DFT results

| Formula | System | Method | Remark | Initial-state O 1s binding energy relative to the average for oxygen in the defect-free film [eV] | Initial-state chemical shift of the O 1s XPS binding energy from the same atom's defect-free value [eV] |
|---|---|---|---|---|---|
| InGaZnO4 (amorphous) | O atom (of a hydroxyl; neighbours Ga at 2.02 Å (which has 6 O), In at 2.23 Å (5 O), In at 2.48 Å (5 O); H at 0.981 Å; 0.98 Å from the defect) at interstitial H (charge +1; as a hydroxyl; nearest metals In at 2.3 Å, Ga at 2.4 Å, In at 2.5 Å, Ga at 2.6 Å and Ga at 2.9 Å) | r²SCAN | not checked against measurements; a learned potential made the glass; without the cell's charged background, about 0.2 eV higher per unit of positive charge; with the core hole its sign may differ | 0.73 | 1.38 |